Simulation summary

Crystal	Space group	System	Theory	Remark	Result
CaFe₂Si₂	I4/mmm	-2% uniaxial strain along [001]	PBEsol	-	DOS near EF (about ±0.2 eV) 0.905 states/eV per atom; spin polarization near the Fermi level -32.43 %; maximum atom-resolved spin moment 0.549 μ_B; MCA energy (positive for easy-axis anisotropy) -0.001 meV per atom; magnetocrystalline anisotropy energy density (positive for an easy axis) -0.015 MJ/m³; orbital moment of the most magnetic element 0.015 μ_B
half-Heusler TbNiBi	-	-	LDA+U	doubtful: the gap is so narrow that the bands may be crossed or inverted	calculated band-gap energy 0.1 eV
C₅H₁₁NO₂	P2₁/c	at 6 GPa	MGGAC	doubtful	CBM effective mass 3.12 m_e
NiAgPd₃Al	P6̄m2	-	PET-OMat-S (machine-learned potential)	without LO-TO splitting	top zone-centre optical mode 250 cm^-1